strontium tantalum technetium oxide Sr₂TaTcO₆ (space group Fm-3m), wavelength: 633, thickness: 10 by PBEsol, from the optical spectrum → intraband plasma frequency 3.13 eV
intermetallic Li₂Au (space group Fm-3m) by r²SCAN, from the optical spectrum → intraband plasma frequency 5.27 eV
intermetallic LiMgSn₄ (space group I4/mcm) by r²SCAN, from the optical spectrum → intraband plasma frequency 5.48 eV
scandium magnesium tin carbide Sc₂Mg₅Sn₂C (space group R-3m), wavelength: 532, thickness: 10 by PBEsol, from the optical spectrum → intraband plasma frequency 5.41 eV